Computed values

At the ωB97X-D3(BJ) level, the activated complex in the gas-phase conversion of MoCl5 and Si(OH)2(OSiH3)2 into Mo(OSi(OH)(OSiH3)2)Cl4 and HCl (doublet path; second reactant: a molecular model of a geminal silanol; surface modeled: silica) shows an imaginary frequency ν‡ (absolute value) of 1011 1/cm, a net charge of the first reactant fragment from Hirshfeld population analysis of 0.04 e and a summed atomic spin populations Σρ_spin of the reactant 1 fragment of 0.99.

At the HSE06 on r2SCAN geometries level, an O atom (bonded to 2 In, 1 Ga and 1 Zn; 2.55 Å from the defect) at an O vacancy holding two H (charge +2; as one H on metal and a hydroxyl; the missing O was bonded to 2 Ga and 1 Zn; nearest metals Ga at 1.8 Å, Ga at 1.9 Å, Zn at 2.1 Å, Ga at 2.5 Å and Ga at 3.7 Å) in amorphous In-Ga-Zn-O (In:Ga:Zn = 2:1:1) (remark: such values missed their lab check; a learned potential made the glass) shows a C_Q (e²qQ/h) of ¹⁷O of 4.32 MHz.

According to HSE06, wurtzite GaN with Ca on 12.5% of the cation sites and Ti on 12.5% of the cation sites (stress-free, one quasi-random Ga36Ca6Ti6N48 cell) (remark: the same calculation in r2SCAN+rVV10 missed its lab check) has an ε_∞ perpendicular to c of 5.45 and an ε∞ (E ∥ c) of 5.60.

According to r²SCAN, the (11-20) 180° domain wall in wurtzite BN (a-plane (armchair) inversion domain boundary, +2% basal-plane biaxial strain) (remark: not checked against measurements) has a DW energy of 845 mJ/m², an activation energy per unit area for moving the entire domain wall one step of 943.9 mJ/m² and a polarization change from one side of the DW to the other of 413.5 μC cm⁻².

According to HSE06, Cu on the Al site in YAl3N4 (#8) (chemically ordered alloy, 2a site, 4 N neighbors, mean bond length 1.96 Å, elemental reservoirs) (remark: not checked against measurements) has a ΔH_f (E_F = E_VBM + E_g/2) of 4.53 eV, a most stable charge state with the Fermi level at midgap of -1 e, a formation energy E_f of the defect with charge +4 for a Fermi level at the top of the valence band of 2.96 eV, a formation energy E_f of the defect with charge +3 for a Fermi level at the top of the valence band of 3.20 eV, a formation energy E_f of the defect with charge -1 for a Fermi level at the top of the valence band of 6.40 eV and a formation energy E_f of the defect with charge -2 for a Fermi level at the top of the valence band of 8.61 eV.

According to r²SCAN, a Zn atom (bonded to 4 O; 3.88 Å from the defect) at an O vacancy (charge +2; the missing O was bonded to 1 In and 2 Ga; nearest metals In at 2.2 Å, Ga at 3.0 Å, Ga at 3.0 Å, Zn at 3.1 Å and Ga at 3.4 Å) in amorphous In-Ga-Zn-O (In:Ga:Zn = 1:1:2) (remark: such values missed their lab check; a learned potential made the glass) has a ⁶⁷Zn quadrupolar coupling constant C_Q of -24.8 MHz and an EFG asymmetry parameter η of 0.83.

At the r²SCAN level, a Zn atom (bonded to 4 O; 3.71 Å from the defect) at an O vacancy holding one H (charge -1; as H on metal; the missing O was bonded to 2 In and 2 Zn; nearest metals In at 1.3 Å, In at 1.7 Å, In at 2.8 Å, Zn at 3.8 Å and Ga at 3.8 Å) in amorphous In-Ga-Zn-O (In:Ga:Zn = 3:1:2) (remark: such values missed their lab check; a learned potential made the glass; metals trap two of the electrons, and in HSE06 such forms are almost never as stable as charge +1) shows a ⁶⁷Zn quadrupolar coupling constant C_Q of -29.4 MHz and an EFG asymmetry parameter η of 0.79.

According to r²SCAN, an extra hydrogen atom in an interstitial position near the boundary between HfO2/SiO2 and the (001) face of Si0.75Ge0.25 strained to match silicon (0.7 Å into the amorphous SiO2 from interface 4, the lower (001) face of Si0.75Ge0.25 against SiO2, bonded to 1 O at charge +1, bonded to 1 Si at charge -1, Fermi level at the VBM of Si0.75Ge0.25, against H2 molecules) (remark: one site in one model; the defect moves or rebonds away from this site; not checked against measurements) has a ΔH_f (q = 0) of 1.29 eV.

According to rev-vdW-DF2, monolayer MoS2 with an adsorbed Mn_3 cluster (before reaction with the surface) (remark: the same calculation in r2SCAN+rVV10 missed its lab check; rests on an intact structure that is metastable against reacting with the surface; its magnetic state differs between methods) has an energy of the heaped or upright form less the flat-lying form of 0.20 eV.

At the PBE0-D3(BJ)/SMD//B3LYP-D4 level, Si-Si bond cleavage in Si(OH)3-SiH3 (a cluster model of silicon) by OH⁻ in aqueous solution (with 4 extra explicit water molecules and 1 M etchant, via an associative route) (remark: this method missed its lab check) shows a Gibbs free energy of activation ΔG‡ at 25 °C for the greatest climb from the reactants or any previously reached minimum of 59.1 kJ/mol and a per-bond log10 TST rate (rate in s⁻¹) for 1 M etchant at T = 25 °C of 2.4.

According to r²SCAN, a free-standing 0.46 nm thick (111) film of Mo3Si (Pm-3n) (7 atomic layers, both faces Si-terminated, 300 K, current along [10-1]) (remark: not checked against measurements) has a ballistic conductance per unit width of 1.75 G₀/nm, a ballistic conductance per unit cross-sectional area of 0.296 ×10¹⁵ S/m², a ballistic G/A as a fraction of the bulk value of 0.379 and a σ/σ_bulk (same constant τ) of 0.0980.

According to rev-vdW-DF2, the surface step cyclo[CH(SiCl)CHCHCHCH]* → (Cp)* + SiCl* on the Si-terminated C54-TiSi2(111) surface (remark: not checked against measurements; the surface itself rearranges) has a reaction energy with each species adsorbed separately of -0.08 eV.

According to transition-state theory with Eckart tunneling on ωB97M-V//ωB97X-D3(BJ), the gas-phase reaction Mo(CO)5 + Si(OH)(CH3)(OSiH3)2 → MoH(OSi(CH3)(OSiH3)2)(CO)5 (second reactant: a molecular model of a silanol beside a methyl; surface modeled: a low-k organosilicate) (remark: not checked against measurements) has a decadic logarithm of the fraction of reactive collisions in the infinite-pressure limit at 100 °C of -15.5, a decadic logarithm of the fraction of reactive collisions in the infinite-pressure limit at 200 °C of -13.8, a decadic logarithm of the fraction of reactive collisions in the infinite-pressure limit at 300 °C of -12.6 and a decadic logarithm of the fraction of reactive collisions in the infinite-pressure limit at 400 °C of -11.8.

According to r2SCAN + T-matrix and Boltzmann transport, O on the As site in gallium arsenide (N_defect = 1e20 cm^-3, charge state +1, free-carrier scattering omitted) (remark: this method missed its lab check on dopants that give free carriers; the defect's scattering is probably a little low) has a κ_lat at 300 K with the defect modeled as a pure force-constant perturbation of 20.5 W m⁻¹ K⁻¹.

At the ωB97M-V/SMD//B3LYP-D4 level, the breaking of the Si-N bond in a cluster model of SiCN, Si(CH2SiH3)(OH)2-NHSiH3, on reaction with HF2⁻ in the aqueous phase (with 3 extra explicit water molecules and 1 M etchant, via an associative route) (remark: this method missed its lab check; the change with temperature is unreliable; ωB97M-V's Si-N barriers are far below those from measured etch rates) shows a Gibbs free energy of activation ΔG‡ at 80 °C for the greatest climb from the reactants or any previously reached minimum of 75.2 kJ/mol and a per-bond log10 TST rate (rate in s⁻¹) for 1 M etchant at T = 80 °C of 1.7.

According to rev-vdW-DF2//r2SCAN+rVV10, the reaction H* + H* → H2(g) (recombinative desorption) at neighbouring atoms of two dimers in one row (Si-H and Si-H) on H-covered Si(001)-2×1, with one As atom just under the site (A = 2.36 nm² per surface cell) (remark: not checked against measurements) has an E_rxn to fully separated products of 1.18 eV, a pre-desorption reaction energy (to adsorbed products) of 1.14 eV and a desorption energy E_des (gaseous product) of 0.04 eV.